First-principles data

| Formula | System | Functional | Interatomic distance R(Cu-O) for the bond cleaved during the reaction [Å] | Cu-O Mayer bond order (bond broken by the reaction) | Interatomic distance R(Si-H) for the bond cleaved during the reaction [Å] | Si-H Mayer bond order (bond broken by the reaction) | Cu–H distance (bond formed in the reaction) [Å] | MBO of the Cu–H bond that forms in the reaction |
|---|---|---|---|---|---|---|---|---|
| intermediate of the gas-phase ligand exchange Cu(dmap)2 + SiH2Cl2 → CuH(dmap) + SiHCl2OCH(CH2N(CH3)2)(CH3) | doublet, with both the old and the new bonds; dmap: 1-dimethylamino-2-propoxide | ωB97X-D3(BJ) | 2.31 | 0.10 | 1.66 | 0.45 | 1.64 | 0.47 |